crystal	space group	case	theory	remark	result
PdSrH$_6$	#166	-0.75% strain applied along the [0001] axis	OFR2	-	elastic strain energy 0.134 meV/atom; σ (uniaxial, tension positive) -0.406 GPa
MoSTe	#160	-1% (0001) biaxial strain	r²SCAN+D3(BJ)	-	elastic strain energy 3.027 meV/atom; half-trace of the in-plane stress tensor (compression negative) -2.193 GPa
Ba2HgO2Br2	C2/m	+2.4% uniaxial strain along [001]	r²SCAN+D4	-	elastic strain energy 2.034 meV/atom; σ (uniaxial, tension positive) 1.023 GPa
SnSrK$_2$S$_4$	#121	-1.5% (001) biaxial strain	r²SCAN+D3(BJ)	-	elastic strain energy 2.222 meV/atom; half-trace of the in-plane stress tensor (compression negative) -0.930 GPa
anti-NiAs-type niobium mononitride	-	-1.6% strain applied along the [0001] axis	SevenNet-l3i5 (machine-learned potential)	-	elastic strain energy 3.140 meV/atom; σ (uniaxial, tension positive) -5.383 GPa
4H-germanium	-	-0.8% strain applied along the [11$\bar{2}$0] axis	LDA	-	elastic strain energy 0.553 meV/atom; σ (uniaxial, tension positive) -0.961 GPa
rock-salt HfN	Fm-3m	+5.4% shear strain between [110] and [001]	SG4	doubtful	elastic strain energy 11.80 meV/atom
Ga$_4$SrO$_7$	#15	uniaxial strain ∥ [010]: +1.5%, transverse dimensions constant	PBEsol	-	elastic strain energy 1.505 meV/atom; σ (uniaxial, tension positive) 2.255 GPa
BiYNa$_2$Te$_3$Se	#6	-1% (010) biaxial strain	r2SCAN	-	elastic strain energy 1.280 meV/atom; half-trace of the in-plane stress tensor (compression negative) -0.675 GPa
Pt$_2$Nb$_5$Ta$_3$	#38	shear strain of +1.2% between the [010] and [100] directions	PET-MAD-S 1.6 (machine-learned potential)	-	elastic strain energy 0.584 meV/atom; shear stress 0.911 GPa
NaBrF$_2$	#194	-1.5% strain applied along the [0001] axis	LDA	-	elastic strain energy 0.701 meV/atom; σ (uniaxial, tension positive) -0.885 GPa
GaHg$_2$AgTe$_4$	#121	+2.4% biaxial strain in (001), no Poisson relaxation	PBEsol+D3	-	elastic strain energy 10.53 meV/atom; half-trace of the in-plane stress tensor (compression negative) 2.288 GPa
Pt$_2$Mo	#71	-2% strain applied along the [010] axis	PET-OMAD-S (machine-learned potential)	-	elastic strain energy 4.519 meV/atom; σ (uniaxial, tension positive) -4.899 GPa
AlGaBeSe$_4$	#82	+0.8% (001) biaxial strain	r²SCAN+D3(BJ)	-	elastic strain energy 0.731 meV/atom; half-trace of the in-plane stress tensor (compression negative) 0.655 GPa
wurtzite boron nitride	-	-2.4% strain applied along the [11$\bar{2}$0] axis	PBEsol	-	elastic strain energy 10.40 meV/atom; σ (uniaxial, tension positive) -23.98 GPa
KBrCl$_2$	#166	shear strain of +1.5% between the [1$\bar{1}$00] and [0001] directions	vdW-DF2	doubtful: it relaxed to a cell whose proportions differ from the given one's by over 8%	elastic strain energy -0.013 meV/atom; shear stress -0.014 GPa